Q: What does HSE06 on r2SCAN geometries give for an O atom (bonded to 2 Ga and 1 Zn; 3.46 Å from the defect) at interstitial H (charge +1; as a hydroxyl; nearest metals Ga at 2.4 Å, Ga at 2.5 Å, Ga at 2.5 Å, Ga at 2.6 Å and Zn at 2.8 Å) in InGaZnO4 (amorphous, low density, 5.24 g/cm³) (remark: such values missed their lab check; a learned potential made the glass)?
A: The quadrupole coupling C_Q of ¹⁷O is 5.86 MHz.

Q: What does transition-state theory on HSE06-D3(BJ)//r2SCAN+rVV10 with a CCSD(T) cluster correction give for the etch step (*O)2SiF(OH) + HF(g) + NH3(g) → (*O)2SiF2 + H2O(g) + NH3(g) (HF replacing OH, with NH3 as the proton's relay) on low-quartz SiO2 (0001) surface covered with geminal silanols at 9.7 OH groups per nm² (1.44 nm² supercell) (remark: r2SCAN+rVV10 missed its lab check on barriers; a higher saddle may lie on the way; a lower adsorbed state, with the proton already passed, may exist; a proton is already shared or passed in the adsorbed state; the products lie above the transition state; the saddle covers only a later part of the step; the saddle may be that of another motion)?
A: The log10 of the rate constant of crossing the barrier in s⁻¹ (from the adsorbed state, 25 °C) is 5.7, the log10 of the rate constant of crossing the barrier in s⁻¹ (from the adsorbed state, 250 °C) is 9.4 and the log10 of the rate constant of crossing the barrier in s⁻¹ (from the adsorbed state, 600 °C) is 11.4.